DFT results

Crystal, Space group, Functional, Calculated band gap [eV]
orthorhombic TiPt, "Cmcm, no. 63", r2SCAN, 0.00